First-principles data

compound & symmetry & case & theory & remark & result \\
\hline
Ti3MoCo2 & Fmm2 & (110) surface, 8.6 Å film & PBE & - & work function 4.12 eV \\
(111)-oriented L12 YIn3 surface & - & film thickness 10.7 Å & LDA & doubtful & density of states within about 0.2 eV of the Fermi level 0.527 states/eV per atom \\
Co1 Pt1 Si4 & R-3m & - & PBEsol & - & volume 14.1 Å³/atom \\
Al2 Cu1 Pt1 & P2_1 & - & PBEsol & - & volume 14.0 Å³/atom \\
MoB4 (molybdenum tetraboride) & Immm & (110) surface plane, film thickness 10.1 Å & LDA & - & density of states within about 0.2 eV of the Fermi level 0.244 states/eV per atom \\
WS2 (tungsten disulfide) & P6_3/mmc & Bi substituting for S, 1 in every 16 substituted & LDA & doubtful: the moment doesn't fit the electron count, so bands are partly filled on this k-mesh & net spin moment of the cell 0.703 μB; largest spin moment on one atom 0.150 μB \\
(001)-oriented B11 ZrAg surface & P4/nmm & film thickness 13.1 Å & r2SCAN & - & mean distance to the nearest neighbour 2.891 Å; distance between the film's outermost nuclei 11.10 Å; shortest distance between two atoms 2.866 Å \\
Sn2Pt2SbS7 & Pm & middle pair & r2SCAN+D3(BJ) & doubtful & interaction energy of the pair (negative for attraction) -0.230 eV \\
wurtzite AlN & P63mc & (10-10) surface, 10.8 Å film & r2SCAN+D3(BJ) & doubtful: it includes the strain energy of another functional's geometry & surface energy 2.68 J/m2 \\
Al1 B3 N4 & P6_3mc & - & PBE+D2 & doubtful: it includes the strain energy of another functional's geometry & formation energy -1.13 eV/atom \\
Ga3 Hf3 Ti2 & P6_3/mcm & neutral vacancy on the Ti sublattice, 32-atom supercell & r2SCAN & doubtful: the average over energy may be far from the value at the Fermi level itself, and can even change the other way & density of states within about 0.4 eV of the Fermi level 0.819 states/eV per atom \\
C15 TaCo2 & Fd-3m & Zr substituting for Ta, 1 in every 8 substituted & PBE & - & substitution energy -0.15 eV \\
Ti3AlO6 & R3 & - & PBEsol & - & formation energy -2.97 eV/atom \\
W3MoS7Se & P3m1 & Sb substituting for S (site 3 of 7), 14.3% Sb & r2SCAN+D3(BJ) & - & theoretical gap between filled and empty levels 0.000 eV \\
Al2 Mg1 & Cmmm & - & r2SCAN & - & density of states within about 0.2 eV of the Fermi level 0.369 states/eV per atom \\
S3 Se1 W2 & P3m1 & neutral W-on-Se antisite, 24-atom supercell & LDA & doubtful: the moment doesn't fit the electron count, so bands are partly filled on this k-mesh & net spin moment of the cell 1.745 μB; largest spin moment on one atom 1.240 μB \\